Calculated properties

BaCa2Sn (space group Cmcm), -0.8% biaxial strain in the (001) plane
functional: DFT-r2SCAN
unit cell dimension a: 5.128 Å
cell length b: 13.47 Å
cell parameter along the c axis: 9.215 Å
ρ: 3.507 g/cm^3
average nearest-neighbour interatomic distance: 3.392 Å
minimum first-shell distance around Ca: 3.263 Å

Ti6Co5Ir (space group Immm)
functional: DFT-PBEsol
unit cell dimension a: 4.207 Å
cell length b: 5.935 Å
cell parameter along the c axis: 12.60 Å
ρ: 8.169 g/cm^3
average nearest-neighbour interatomic distance: 2.548 Å
minimum first-shell distance around Ir: 2.601 Å

Ni2Al3 (space group I4/mmm)
functional: DFT-r2SCAN
unit cell dimension a: 2.966 Å
cell parameter along the c axis: 14.14 Å
ρ: 5.296 g/cm^3
average nearest-neighbour interatomic distance: 2.457 Å
minimum first-shell distance around Al: 2.435 Å
maximum first-shell bond length around aluminum: 2.966 Å
experiment: Ni2Al3 (P-3m1): density = 4.9 g/cm³

BaSc2Al2O7 (space group P6_3/m), at 4.5 GPa
functional: DFT-HSE06
unit cell dimension a: 5.169 Å
cell parameter along the c axis: 13.49 Å
ρ: 4.182 g/cm^3
average nearest-neighbour interatomic distance: 1.889 Å
average distance from the Sc site to its 6 nearest neighbors: 2.095 Å